Computed values

We ran transition-state theory on optB88-vdW//r2SCAN+rVV10 on WCl5 adsorbed on a full inhibitor layer of acetic acid (bound by AcOH + OH* → C2H3O2* + H2O; 3.4 per nm²) on amorphous SiO2 with 4.1 OH per nm² (1.45 nm² cell) (remark: not checked against measurements; one patch of a glass that a learned potential made; the slab has a lower form; with estimated vibrations) and found that its Arrhenius activation energy for molecular desorption (400 °C) is 1.25 eV, its common logarithm of k_des in s⁻¹ for the molecularly adsorbed species leaving intact at 250 °C is 5.2, its common logarithm of k_des in s⁻¹ for the molecularly adsorbed species leaving intact at 400 °C is 7.9 and its common logarithm of k_des in s⁻¹ for the molecularly adsorbed species leaving intact at 550 °C is 9.6. When the C interstitial in monoclinic HfO2 [P21/c] (overall spin moment 0 μB when the defect charge is 0, 1 μB when it is -1, metastable arrangement when it is 0) is calculated with DD-r2SCAN (remark: a lower electronic state was found; one charge is never the lowest (negative U); the host also self-traps holes; such values missed their lab check), the FWHM at 0 K of the luminescence from hole capture by a centre of charge -1 is 0.60 eV. When the gas-phase dissociative electron attachment e⁻ + InCl3(thf) → InCl2(thf)⁻ + Cl (thf: tetrahydrofuran) is calculated with r2SCAN-D4//ωB97X-D3(BJ) (remark: not checked against measurements), the minimum energy thermochemically required for the reaction at 0 K is 1.21 eV. We ran PBEsol on Ge on As's site in zinc-blende AlAs [F-43m] (charge -1) and found that its diagonal element of the isotropic on-site force-constant matrix of Ge is 11.2 eV/Å².